orthorhombic Zn<sub>3</sub>Ga<sub>2</sub>Ge<sub>3</sub>N<sub>8</sub> in Cmm2, orthorhombic, In<sub>Ga</sub> center (site 1 of 2), 1 of 4 replaced / DFT-PBEsol / density of electronic states g(E) within roughly 0.4 eV on either side of the Fermi level 0.068 states/eV per atom